Computed values

crystal; space group; case; functional; remark; result
Sr3Sn2GeF18; Immm; -; HSE06; -; calculated band gap 7.99 eV
hexagonal FrYPo2; P63/mmc, #194; -; r2SCAN; -; formation energy -1.38 eV/atom
monoclinic HfTi2Si3; C2, #5; -; PBEsol; -; formation energy -0.84 eV/atom
orthorhombic Ge5Si4C; Imm2, #44; Al-on-Si substitution (Al_Si) (site 1 of 4), 1 out of 20; r2SCAN+SOC; doubtful: it includes the strain energy of another functional's geometry; substitution energy -0.35 eV
NbNi2Si2; I4/mmm; Co substituting for Ni, 1 in 10; HISS; -; "density of states within about 0.4 eV of the Fermi level 0.260 states/eV per atom; spin polarisation near the Fermi level -3.85 %; net spin moment of the cell 2.386 μB; largest spin moment on one atom 1.627 μB"
cubic TmAg2In; Fm-3m, #225; -; r2SCAN; -; calculated band gap 0.00 eV
tetragonal LaCoIrGe2; I-4m2, #119; (100)-oriented surface, 6.1 Å slab; PET-OMat-S (machine-learned potential); -; surface energy 1.37 J/m2
Pb5SnS5Te; P3m1; Al substituting for Sn, 1 in 4; rVV10; -; density of states within about 0.4 eV of the Fermi level 0.175 states/eV per atom
tetragonal Hg3ZnSe4; I-42m, #121; Tl-on-Hg substitution (Tl_Hg) (site 2 of 2), 1 out of 12; GAM; -; calculated gap between filled and empty levels 0.000 eV
rhombohedral Y8GeSe3S3; R-3m, #166; neutral S interstitial (S_i), supercell of 30 atoms; r2SCAN+D3(BJ)-ATM+SOC; -; density of states within about 0.4 eV of the Fermi level 0.379 states/eV per atom
In4P3As; P3m1; (11-20) surface, 8.4 Å film; HSE06; -; electron affinity 3.67 eV
Pt3S3Te2Se; Cm; -; HSE06+D3(BJ); -; calculated band gap 0.00 eV
cubic ZrV4W; F-43m, #216; neutral Zr-on-W antisite defect (Zr_W), 24-atom supercell, referenced to the pure elements; r2SCAN; -; formation energy 0.62 eV
tetragonal VCr7; I4/mmm, #139; -; PBEsol; -; "elastic constant C33 520.1 GPa; elastic constant C44 97.53 GPa; Poisson's ratio (Hill average) 0.300; longitudinal speed of sound in a polycrystal 7.611 km/s; transverse speed of sound in a polycrystal 4.071 km/s; elastic Debye temperature 602.7 K"
monoclinic Na2PbGeSe4; Cm, #8; neutral Na monovacancy (V_Na), 32-atom supercell, referenced to the pure elements; PBEsol+D3(BJ); doubtful: it includes the strain energy of another functional's geometry; formation energy 2.85 eV
hexagonal Y7Rh3; P63mc, #186; Lu-on-Y substitution (Lu_Y) (site 1 of 3), 1 out of 28; PBEsol; -; substitution energy -0.08 eV